crystal  functional  remark  result
SrP(10-10) on a Mg2NF(101) substrate  r2SCAN+rVV10  -  work of separation 1.24 J/m²; shortest distance across 2.33 Å; interface dipole 0.230 eV
Pnma Ca2Ge(100) on R-3m Ba2PCl(10-14)  r2SCAN+rVV10  -  work of separation 1.05 J/m²; shortest distance across 2.73 Å; interface dipole -0.226 eV
P21/m ZrTe3(001) on P63/mmc NiSb(10-11)  r2SCAN+rVV10  -  work of separation 1.43 J/m²; shortest distance across 2.44 Å; contact potential 0.362 eV
tetragonal GeO2(110) on a CdSnP2(100) substrate, fit 3  r2SCAN+rVV10  -  work of separation 0.896 J/m²; shortest distance across 1.60 Å; interface dipole 1.63 eV
Ta2N(10-10) on an YNi2(100) substrate  r2SCAN+rVV10  -  work of separation 4.23 J/m²; shortest distance across 2.45 Å; contact potential 0.217 eV
cubic HfO2(110) on a GaSb(110) substrate  r2SCAN+rVV10  -  work of separation 0.966 J/m²; shortest distance across 1.83 Å; interface dipole -1.58 eV
BaO2(001) on a CuGaSe2(110) substrate  r2SCAN+rVV10  -  work of separation 0.468 J/m²; shortest distance across 1.92 Å; interface dipole -1.29 eV
MgPd(110) on a SrSiO3(11-1) substrate  r2SCAN+rVV10  this method failed a lab check: work of separation  work of separation 0.735 J/m²
Fm-3m NaCl(100) on R-3m RbHoS2(10-11)  r2SCAN+rVV10  -  work of separation 0.236 J/m²; shortest distance across 2.74 Å; interface dipole 0.521 eV
P63/mmc MoS2(0001) on Fm-3m SrF2(111)  r2SCAN+rVV10  -  work of separation 0.274 J/m²; shortest distance across 2.91 Å; interface dipole -0.00706 eV
ζ-Fe2N-structured V2C(111) with a Cu(111) overlayer  r2SCAN+rVV10  -  work of separation 3.16 J/m²; work of adhesion (at most twice the metal's surface energy) 3.16 J/m²; contact angle 45.0 degrees; spacing 1.47 Å
VH2(111) on a Sc5Ge3(10-10) substrate, fit 2  r2SCAN+rVV10  -  work of separation 2.29 J/m²; shortest distance across 1.98 Å; contact potential -0.0784 eV
ScS(100) on a CaZn2As2(0001) substrate  r2SCAN+rVV10  this method failed a lab check: work of separation  work of separation 0.832 J/m²
Al(111) on a SrSb2O6(10-11) substrate  r2SCAN+rVV10  this method failed a lab check: work of separation  work of separation 1.95 J/m²
FePd(001) on a hexagonal La(0001) substrate  r2SCAN+rVV10  -  work of separation 3.30 J/m²; shortest distance across 2.68 Å; contact potential 1.30 eV
rhombohedral InSe(0001) on a BeS(111)B substrate  r2SCAN+rVV10  -  work of separation 0.353 J/m²; shortest distance across 2.38 Å; interface dipole -1.17 eV